DFT results

crystal & space group & functional & formation enthalpy [eV/atom] \\
\hline
Pt$_2$In$_2$Ga & Immm & DFT-r2SCAN & -0.55 \\